Relaxed structures from a DFT study of the etch step (*O)SiF3 + Cl2(g) → *OCl + SiClF3(g) (Cl2 breaking the last Si-O back bond; once the site has reacted with 2 HF) on amorphous SiO2 with 4.1 F per nm²

They can include metastable forms and reference structures, such as a clean host or a free molecule. Learned potentials proposed many of the starting structures, and made any amorphous part.

A slab (ClF5H8O54Si28), relaxed in r2SCAN+rVV10 with the first 34 atoms held:
96
Lattice="12.0481 0 0 -0.1842 12.0409 0 0 0 25" pbc="T T F"
H 6.495 8.504 6
H 1.397 2.37 6.221
H 5.891 4.253 6.189
H 11.44 11.547 6.235
O 0.269 11.591 6.618
O 0.771 2.226 6.933
O 8.161 3.645 7.092
H 10.633 4.226 7.212
Si 6.606 3.958 7.436
Si 6.571 8.685 7.449
Si 0.771 0.764 7.654
O 7.192 10.182 7.744
H 2.94 4.14 7.884
Si 9.444 3.98 8.027
O 5.941 2.668 8.148
O 7.549 7.546 8.092
O 5.076 8.57 8.086
O 2.237 0.405 8.21
O 6.488 5.182 8.481
O 9.145 0.083 8.704
O 11.695 0.874 8.784
O 9.067 5.368 8.81
O 3.884 10.753 8.875
O 9.703 2.679 8.951
Si 7.654 6.183 8.968
Si 7.948 10.878 9.001
Si 3.326 0.06 9.347
Si 10.2 1.178 9.301
Si 4.285 9.267 9.312
O 8.806 9.659 9.647
O 2.968 8.441 9.835
O 6.863 11.426 10.101
O 5.329 9.28 10.562
O 2.308 11.819 10.685
Si 2.939 4.27 9.353
O 2.968 5.867 9.499
Si 5.337 2.52 9.635
O 4.484 1.148 9.662
O 4.312 3.704 9.999
O 1.71 3.578 10.188
O 7.352 6.481 10.524
O 6.618 2.688 10.612
Si 2.864 7.024 10.593
O 10.241 1.048 10.906
Si 9.283 9.535 11.198
O 1.453 6.793 11.356
O 10.833 9.899 11.385
O 4.165 7.041 11.574
Si 1.285 3.247 11.733
Si 7.153 11.53 11.709
O 11.724 3.047 11.806
O 9.005 8.058 11.773
Si 7.531 2.549 11.928
O 9.04 3.139 11.921
Si 4.995 8.407 11.925
Si 7.698 7.126 11.958
O 8.413 10.596 12.048
Si 10.378 2.18 12.066
Si 2.056 0.277 12.151
O 7.686 0.98 12.179
O 2.061 1.906 12.25
O 0.362 11.803 12.309
O 6.433 7.98 12.52
O 1.7 4.527 12.666
Si 11.641 10.434 12.678
Si 1.228 6.08 12.798
O 5.991 11.109 12.76
O 4.03 9.244 12.91
O 8.046 5.975 13.026
O 0.624 9.246 13.057
O 6.769 3.285 13.21
O 2.803 11.611 13.271
Cl 5.158 2.776 13.366
O 11.743 6.12 13.355
O 10.4 1.457 13.492
O 2.026 7.062 13.834
O 10.665 10.864 13.893
Si 3.437 10.298 13.99
Si 1.287 8.45 14.311
Si 6.125 11.095 14.392
Si 8.498 5.77 14.55
Si 10.708 0.299 14.59
F 8.954 4.28 14.749
F 7.119 9.961 14.825
H 6.483 1.236 14.914
Si 11.325 6.579 14.871
O 9.728 6.74 14.939
O 2.369 9.486 14.916
O 4.641 10.805 14.941
O 6.947 0.4 15.03
F 0.072 0.628 15.218
O 0.061 7.952 15.261
F 7.298 6.056 15.511
H 8.691 0.383 15.579
O 9.637 0.295 15.768
F 11.768 5.452 15.873

A slab (ClF5H8O54Si28), relaxed in r2SCAN+rVV10 with the first 34 atoms held:
96
Lattice="12.0481 0 0 -0.1842 12.0409 0 0 0 25" pbc="T T F"
H 6.495 8.504 6
H 1.397 2.37 6.221
H 5.891 4.253 6.189
H 11.44 11.547 6.235
O 0.269 11.591 6.618
O 0.771 2.226 6.933
O 8.161 3.645 7.092
H 10.633 4.226 7.212
Si 6.606 3.958 7.436
Si 6.571 8.685 7.449
Si 0.771 0.764 7.654
O 7.192 10.182 7.744
H 2.94 4.14 7.884
Si 9.444 3.98 8.027
O 5.941 2.668 8.148
O 7.549 7.546 8.092
O 5.076 8.57 8.086
O 2.237 0.405 8.21
O 6.488 5.182 8.481
O 9.145 0.083 8.704
O 11.695 0.874 8.784
O 9.067 5.368 8.81
O 3.884 10.753 8.875
O 9.703 2.679 8.951
Si 7.654 6.183 8.968
Si 7.948 10.878 9.001
Si 3.326 0.06 9.347
Si 10.2 1.178 9.301
Si 4.285 9.267 9.312
O 8.806 9.659 9.647
O 2.968 8.441 9.835
O 6.863 11.426 10.101
O 5.329 9.28 10.562
O 2.308 11.819 10.685
Si 2.942 4.269 9.353
O 2.968 5.866 9.5
Si 5.34 2.517 9.637
O 4.481 1.148 9.662
O 4.315 3.703 9.994
O 1.711 3.578 10.19
O 7.357 6.488 10.524
O 6.627 2.672 10.604
Si 2.872 7.023 10.594
O 10.249 1.048 10.907
Si 9.287 9.54 11.194
O 1.464 6.79 11.364
O 10.846 9.891 11.364
O 4.175 7.041 11.571
Si 1.284 3.246 11.734
Si 7.155 11.538 11.712
O 11.721 3.05 11.817
O 9.01 8.067 11.778
Si 7.517 2.555 11.942
O 9.035 3.141 11.927
Si 5.001 8.409 11.926
Si 7.703 7.132 11.958
O 8.429 10.611 12.043
Si 10.369 2.189 12.058
Si 2.067 0.276 12.153
O 7.704 0.985 12.182
O 2.054 1.903 12.252
O 0.37 11.796 12.325
O 6.44 7.986 12.523
Si 11.672 10.405 12.649
O 1.701 4.519 12.672
Si 1.238 6.073 12.801
O 5.996 11.116 12.763
O 4.027 9.24 12.907
O 8.058 5.984 13.025
O 0.653 9.222 13.028
O 6.761 3.33 13.188
Cl 5.112 2.949 13.285
O 2.808 11.608 13.271
O 11.751 6.121 13.355
O 10.397 1.451 13.489
O 2.037 7.047 13.846
O 10.69 10.812 13.879
Si 3.452 10.299 13.99
Si 1.307 8.444 14.302
Si 6.105 11.219 14.403
Si 10.657 0.248 14.523
Si 8.513 5.768 14.543
F 9.003 4.288 14.732
Si 11.33 6.589 14.866
O 9.733 6.755 14.938
O 2.373 9.488 14.912
F 7.171 10.139 14.875
O 4.647 10.8 14.943
O 6.698 0.612 14.976
H 7.639 0.759 15.166
O 0.064 7.967 15.246
F 11.964 0.612 15.326
O 9.378 0.174 15.519
F 7.318 6.039 15.515
F 11.772 5.472 15.88
H 8.973 11.339 15.853

A slab (ClF5H8O54Si28), relaxed in r2SCAN+rVV10 with the first 34 atoms held:
96
Lattice="12.0481 0 0 -0.1842 12.0409 0 0 0 25" pbc="T T F"
H 6.495 8.504 6
H 1.397 2.37 6.221
H 5.891 4.253 6.189
H 11.44 11.547 6.235
O 0.269 11.591 6.618
O 0.771 2.226 6.933
O 8.161 3.645 7.092
H 10.633 4.226 7.212
Si 6.606 3.958 7.436
Si 6.571 8.685 7.449
Si 0.771 0.764 7.654
O 7.192 10.182 7.744
H 2.94 4.14 7.884
Si 9.444 3.98 8.027
O 5.941 2.668 8.148
O 7.549 7.546 8.092
O 5.076 8.57 8.086
O 2.237 0.405 8.21
O 6.488 5.182 8.481
O 9.145 0.083 8.704
O 11.695 0.874 8.784
O 9.067 5.368 8.81
O 3.884 10.753 8.875
O 9.703 2.679 8.951
Si 7.654 6.183 8.968
Si 7.948 10.878 9.001
Si 3.326 0.06 9.347
Si 10.2 1.178 9.301
Si 4.285 9.267 9.312
O 8.806 9.659 9.647
O 2.968 8.441 9.835
O 6.863 11.426 10.101
O 5.329 9.28 10.562
O 2.308 11.819 10.685
Si 2.93 4.276 9.348
O 2.97 5.872 9.502
Si 5.328 2.523 9.634
O 4.485 1.147 9.661
O 4.301 3.704 9.987
O 1.699 3.59 10.181
O 7.341 6.468 10.524
Si 2.859 7.028 10.596
O 6.583 2.692 10.651
O 10.26 1.058 10.905
Si 9.269 9.515 11.201
O 1.444 6.802 11.351
O 10.81 9.903 11.4
O 4.154 7.048 11.587
Si 1.277 3.26 11.727
Si 7.153 11.526 11.706
O 11.713 3.085 11.801
O 9.009 8.028 11.758
Si 7.529 2.528 11.937
O 9.028 3.148 11.906
Si 4.996 8.412 11.931
Si 7.694 7.11 11.958
Si 2.041 0.282 12.145
O 7.775 0.964 12.146
Si 10.375 2.202 12.056
O 8.362 10.536 12.063
O 2.037 1.909 12.23
O 0.348 11.805 12.303
O 6.435 7.975 12.519
O 1.712 4.538 12.658
Si 11.619 10.447 12.689
O 5.955 11.197 12.748
Si 1.226 6.088 12.795
O 4.051 9.261 12.922
O 8.039 5.96 13.031
O 0.599 9.258 13.077
Cl 5.353 4.009 13.153
O 6.73 3.04 13.307
O 2.785 11.613 13.264
O 11.746 6.12 13.359
O 10.404 1.491 13.488
O 2.027 7.075 13.824
O 10.637 10.893 13.894
Si 3.437 10.316 13.993
Si 1.285 8.459 14.315
Si 6.092 11.221 14.384
Si 10.68 0.329 14.589
H 6.627 1.419 14.592
Si 8.496 5.779 14.559
F 8.939 4.287 14.77
F 7.114 10.123 14.847
Si 11.328 6.579 14.877
O 9.73 6.748 14.935
O 2.374 9.491 14.914
O 4.626 10.861 14.94
O 6.873 0.564 14.969
F 0.038 0.64 15.24
O 0.071 7.945 15.273
H 8.647 0.455 15.549
F 7.298 6.085 15.516
O 9.588 0.338 15.747
F 11.758 5.445 15.877

A slab (ClF5H8O54Si28), relaxed in r2SCAN+rVV10 with the first 34 atoms held:
96
Lattice="12.0481 0 0 -0.1842 12.0409 0 0 0 25" pbc="T T F"
H 6.495 8.504 6
H 1.397 2.37 6.221
H 5.891 4.253 6.189
H 11.44 11.547 6.236
O 0.269 11.59 6.618
O 0.771 2.226 6.933
O 8.161 3.645 7.092
H 10.634 4.226 7.212
Si 6.606 3.958 7.436
Si 6.571 8.685 7.449
Si 0.771 0.764 7.654
O 7.192 10.182 7.744
H 2.94 4.14 7.884
Si 9.444 3.98 8.027
O 5.941 2.668 8.148
O 7.549 7.546 8.092
O 5.076 8.57 8.086
O 2.237 0.405 8.21
O 6.488 5.182 8.481
O 9.145 0.083 8.704
O 11.695 0.874 8.784
O 9.067 5.368 8.81
O 3.884 10.753 8.875
O 9.703 2.679 8.951
Si 7.654 6.183 8.968
Si 7.948 10.878 9
Si 3.326 0.06 9.346
Si 10.2 1.178 9.301
Si 4.285 9.267 9.312
O 8.806 9.659 9.647
O 2.968 8.441 9.835
O 6.863 11.426 10.101
O 5.329 9.28 10.562
O 2.308 11.819 10.685
Si 2.937 4.262 9.36
O 2.966 5.861 9.502
Si 5.342 2.515 9.631
O 4.486 1.143 9.664
O 4.308 3.689 10.009
O 1.696 3.584 10.196
O 6.671 2.664 10.538
O 7.378 6.479 10.532
Si 2.868 7.022 10.593
O 10.228 1.053 10.909
Si 9.3 9.549 11.191
O 1.464 6.791 11.37
O 10.871 9.853 11.355
O 4.169 7.038 11.569
Si 1.263 3.248 11.74
Si 7.165 11.534 11.716
O 11.697 3.046 11.835
O 8.987 8.093 11.796
Si 7.466 2.555 11.934
Si 4.991 8.408 11.921
O 8.998 3.11 11.988
Si 7.696 7.134 11.969
O 8.498 10.678 12.021
Si 10.347 2.176 12.077
Si 2.071 0.281 12.152
O 7.608 0.99 12.229
O 2.032 1.903 12.244
O 0.379 11.78 12.311
O 6.421 7.971 12.52
Si 11.704 10.375 12.632
O 1.681 4.521 12.679
Si 1.25 6.082 12.814
O 6.058 10.999 12.767
O 6.4 3.367 12.886
O 4.011 9.245 12.89
O 0.706 9.211 13.004
O 8.052 6.011 13.069
O 2.831 11.63 13.269
O 11.772 6.158 13.387
O 10.388 1.407 13.496
O 2.072 7.049 13.85
O 10.737 10.781 13.879
Si 3.477 10.319 13.981
Si 1.359 8.458 14.295
Si 6.205 10.961 14.409
Si 10.803 0.234 14.51
Cl 6.47 3.25 14.563
Si 8.6 5.852 14.564
F 9.248 4.425 14.71
F 7.073 9.69 14.776
Si 11.352 6.67 14.883
O 9.765 6.921 14.911
O 2.402 9.516 14.912
O 4.69 10.774 14.932
O 7.006 0.219 15.087
F 0.152 0.596 15.15
H 7.96 0.305 15.258
O 0.124 8.021 15.262
F 7.462 6.038 15.62
O 9.663 0.202 15.671
F 11.731 5.559 15.931
H 9.537 11.526 16.31
